Simulation summary

Q: What does HSE06 on r2SCAN geometries give for manganese on the aluminum sublattice at the Al-core 90° Shockley partial dislocation in cubic aluminum arsenide (AlAs) (space group F-43m, cubic) (Burgers vector 1/6⟨112⟩, line along ⟨110⟩, glide plane (111), core structure: glide set, with the double-period reconstruction, one defect per 16.1 Å of line) (remark: not checked against measurements; includes the potential of a charged line, which depends on the cell)?
A: The transition level above the bulk valence band (+1/-1, at the core) is 1.40 eV.

Q: What does HSE06 on r2SCAN geometries give for interstitial Zr at the perfect screw dislocation in Si (space group Fd-3m) (Burgers vector 1/2⟨110⟩, line along ⟨110⟩, core structure: glide set, reconstructed with a double period, one defect per 15.4 Å of line) (remark: not checked against measurements)?
A: The transition level above the bulk valence band (0/-1, in the bulk) is 1.07 eV.